First-principles data

YInAlN3 (P3m1) by DFT (PBE) -> formation energy from the elements -0.7 eV atom⁻¹